First-principles data

formula; system; method; remark; energy change on adsorption of the intact molecule (negative if bound) [eV]
amorphous SiO₂ film surface with an areal OH density of 4.1/nm²; ZrCl4 adsorbed, 1.45 nm² periodic slab model; ωB97M-V//r2SCAN+rVV10; "not checked against measurements; one patch of a glass that a learned potential made; the slab has a lower form"; -1.42